Calculated properties

| compound | symmetry | case | method | calculated E$_{g}$^dir [eV] |
|---|---|---|---|---|
| Pd2TeSe6 | P-31m | (11-20) surface, 6.7 Å film | HSE12s | 1.252 |
| RbK4CuSb2 | R-3m | - | SCAN+rVV10 | 1.401 |